DFT results

The reaction O-H* + O-InCl2* → (O)2InCl* + HCl (later ligand exchange; following O-H* + InCl3 → O-InCl2* + HCl; the grafted In is bonded to one O and one OH of the surface) on amorphous SiO2 with 4.1 OH per nm² (1.45 nm² cell) was studied in transition-state theory on r²SCAN+rVV10 (remark: this method missed its lab check on barriers; may be largely strain; one patch of a glass that a learned potential made; the products lie above the transition state; the saddle may be that of another motion), where its log10 of the rate constant of crossing the barrier in s⁻¹ (100 °C) equals -4.8, its log10 of the rate constant of crossing the barrier in s⁻¹ (200 °C) equals -0.9, its log10 of the rate constant of crossing the barrier in s⁻¹ (300 °C) equals 1.7 and its log10 of the rate constant of crossing the barrier in s⁻¹ (400 °C) equals 3.5.